Calculated properties

tetragonal Co2IrTa in P4/mmm, No. 123, strained +3.38% in shear between [110] and [001] by DFT-PBE → softest optical mode frequency at q = 0 (negative if unstable) 121.1 cm⁻¹
SbScTe3, sheet by DFT-PBEsol → EA 4.88 eV
trigonal AlCu2InO4 in P-3m1, No. 164, +2% biaxial strain parallel to (10-10), zero out-of-plane strain by PET-OMAD-S+D3(BJ) (machine-learned potential) → E_strained − E_unstrained 12.10 meV atom⁻¹, mean in-plane stress σ_∥ (positive = tensile) 8.059 GPa
Ca2HfSnO6 in Fm-3m by DFT-PBE (remark: doubtful: it includes the strain energy of another functional's geometry) → formation energy -2.63 eV atom⁻¹
Fe3Co2Mn in P-3m1 by DFT-PBEsol → density of states within about 0.2 eV of the Fermi energy 1.007 states/eV per atom, DOS spin polarization near E_F 28.15 %, maximum local spin moment 2.545 Bohr magnetons
orthorhombic N3Sc2Y in Immm, No. 71 by DFT-r2SCAN (remark: doubtful: it includes the strain energy of another functional's geometry) → formation energy -2.10 eV atom⁻¹
hexagonal CrTaTe4 in P-6m2, No. 187 by LDA (VWN) (remark: doubtful: the cells may be in different spin or electronic states, so their differences needn't come from the stated change) → density of states within about 0.2 eV of the Fermi energy 0.865 states/eV per atom
monoclinic NbO8TaY2 in C2, No. 5 by DFT-r2SCAN → smallest first-neighbour distance of tantalum 1.870 Å, longest Ta bond length in the first coordination shell 1.938 Å
rhombohedral Al4AsP3 in R3m, No. 160, strained +4.5% in shear between [0001] and [11-20] by PET-MAD-S 1.6 (machine-learned potential) → E_strained − E_unstrained 5.215 meV atom⁻¹, τ_shear 1.789 GPa
tetragonal AgIn in P4/mmm, No. 123, (001) biaxial strain, ε = +3.6% by PET-OMat-S (machine-learned potential) → E_strained − E_unstrained 11.63 meV atom⁻¹, mean in-plane stress σ_∥ (positive = tensile) 1.683 GPa
monoclinic Al2As3In2Sb in Pm, No. 6 by HSE06@PBE → calculated lowest direct bandgap 1.148 eV
BiGeSbTe4, sheet by DFT-HSE06 → calculated VBM–CBM gap 0.61 eV
monoclinic Co2PdSi4Ti in Pm, No. 6, 8 GPa by DFT-PBE → density of states within about 0.2 eV of the Fermi energy 0.553 states/eV per atom
monoclinic AlGa4InN6 in Cm, No. 8 by DFT-PBEsol → mean atomic volume 11.8 A^3/atom
rhombohedral Ge2PbSn in R3m, No. 160 by WC → density of states within about 0.2 eV of the Fermi energy 0.138 states/eV per atom
γ-titanium aluminide in P4/mmm, No. 123, uniaxially strained by +1% along [100] by MACE-MPA-0 (machine-learned potential) → softest optical mode frequency at q = 0 (negative if unstable) 228.9 cm⁻¹
cubic BiCa6N2Sb in Fm-3m, No. 225 by DFT (LDA) → calculated lowest direct bandgap 0.204 eV
monoclinic Al5GaP3Sb3 in Cm, No. 8 by PET-OMat-S (machine-learned potential) → Debye temperature Θ_D from the average sound velocity 332.2 K
orthorhombic lead scandium niobate in Amm2, No. 38 by DFT-r2SCAN (remark: doubtful) → electron effective mass 0.99 m0
tetragonal N3TaZr2 in I4/mmm, No. 139 by DFT-PBEsol → density of states within about 0.2 eV of the Fermi energy 0.352 states/eV per atom
cubic Cl3Cu4I in P-43m, No. 215, (111) biaxial strain, ε = -3% by DFT (LDA) → calculated VBM–CBM gap 0.35 eV
Co3Ni3Sn4TeS3 in Cm, -0.8% uniaxial strain along [010] by DFT-PBEsol → unit-cell parameter a 9.520 Å, lattice constant b 5.321 Å, unit-cell parameter c 9.333 Å, mass density 7.829 g/cm³, nearest-neighbor distance averaged over all atoms 2.314 Å, smallest first-neighbour distance of tin 2.634 Å
monoclinic potassium hexachlorostannate in P2_1/c, No. 14 by DFT-PBEsol → total energy with respect to the Fm-3m structure -9.32 meV atom⁻¹
tetragonal Al3AsSb2 in P-4m2, No. 115, uniaxially strained by +1.5% along [001] by DFT-PBE → mean atomic volume 28.1 A^3/atom